Calculated properties

- Y2Ni4ZnAs3 (P-4m2), neutral Ni interstitial, 30-atom host supercell: HISS N(E) within ~0.4 eV of EF 0.317 states/eV per atom
- A15 V3Pd (Pm-3n): hybrid DFT (HSE06) N(E) within ~0.4 eV of EF 0.895 states/eV per atom
- germanium(IV) selenide (GeSe2) (Fdd2), Be substituting for Ge (site 2 of 2), site fraction 1/12: DFT (PBEsol) energy of substitution 0.39 eV
- Mn6Ga5Al (Cmmm): hybrid DFT (HSE06) computed E_gap 0.00 eV
- MoPt2 (Immm), (100) surface, 8.2 Å film: hybrid DFT (HSE06) work function 4.93 eV
- ScAlSe3 (Cmc21): rev-vdW-DF2 ΔHf -1.23 eV/atom
- LaAuSn (F-43m), (110) surface, 12.2 Å film: DFT (PBEsol) surface formation energy 1.17 J/m2
- (100)-oriented HfCuSi2 surface (P4/nmm), 7.3-Å-thick slab: PET-OMAD-S (machine-learned potential) surface formation energy 2.05 J/m2
- MgYCu (P-62m): DFT (PBEsol) average volume per atom 20.6 Å³/atom
- RuOs2Pd4 (C2/m): DFT (r2SCAN) avg. distance from Os to its 12 NNs 2.714 Å, avg. distance from Ru to its 12 NNs 2.707 Å
- NbGeTe4 (Cmc21), freestanding sheet, thickness 1 layer: HSE06+D3(BJ) computed E_gap 0.00 eV
- ZrMnGe, thin (001)-oriented layer, roughly 14 angstroms thick, using the ordered phase's crystallographic axes: DFT (r2SCAN) total magnetic moment per atom 0.76 μB/atom
- Mo (Im-3m): optB88-vdW N(E) within ~0.4 eV of EF 0.708 states/eV per atom
- CuBiS2 (Fdd2), (010) surface, 9.7 Å film: DFT (PBEsol) (remark: doubtful: the cells may differ in a second way, such as a distortion that only some of them made, so their differences needn't come from the stated change) electron affinity (EA) 4.15 eV
- orthorhombic perovskite potassium metaniobate, Ge substituting for Nb, site fraction 1/8: DFT-LDA (remark: doubtful: it includes the strain energy of another functional's geometry) energy of substitution 6.32 eV
- CsRbO (R3m), (11-20) surface, 4.1 Å film: hybrid DFT (HSE06) E_vac − E_VBM 2.47 eV
- (0001)-oriented Pt2Te surface (P63/mmc), 4.3-Å-thick slab: DFT (r2SCAN) mean NN distance 2.662 Å, geometric slab thickness excluding atomic radii 2.816 Å, minimum distance between any two atoms 2.662 Å
- ScZrIn (P63/mmc), Sn substituting for In, site fraction 1/12: DFT (r2SCAN) a-axis length 5.035 Å, lattice parameter c 6.147 Å, relative change in mean atomic volume -0.249 %
- Sc7Te (Cmcm), S substituting for Te, 1 in 4: hybrid DFT (HSE06) (remark: doubtful: it includes the strain energy of another functional's geometry) energy of substitution -0.85 eV
- KNaTiF6 (P312), neutral K interstitial, 27-atom host supercell: DFT (r2SCAN) total spin magnetic moment of the cell 1 Bohr magnetons, maximum atom-resolved spin moment 0.270 Bohr magnetons
- LaScAgGa (F-43m), neutral Sc-on-La antisite, 32-atom cell: r2SCAN+SOC N(E) within ~0.4 eV of EF 0.766 states/eV per atom
- (010)-oriented La2PdGe2 surface (C2/m), 8.8-Å-thick slab: DFT (r2SCAN) work function 3.10 eV
- La2AsSe (R-3m), neutral O interstitial, 28 atoms per supercell, pure elements as reference: MACE-MPA-0 (machine-learned potential) E_form -3.99 eV
- Ti3PdAl2 (Cmmm): EAM (force field) (remark: doubtful: it relaxed to a cell whose proportions differ from the given one's by over 8%) B0 95 GPa